DFT results

According to r²SCAN+rVV10, Mg/W-substituted TiO₂ with the α-PbO₂ crystal structure (1 Ti-site Mg and 1 Ti-site W per 8 f.u.) (lowest arrangement found, stress-free) (remark: this method missed its lab check; these methods wrongly put other TiO2 phases below rutile; the α-PbO2-type cell's phonons weren't tested) has an energy difference ΔE relative to the rutile structure of -28.0 meV per formula unit.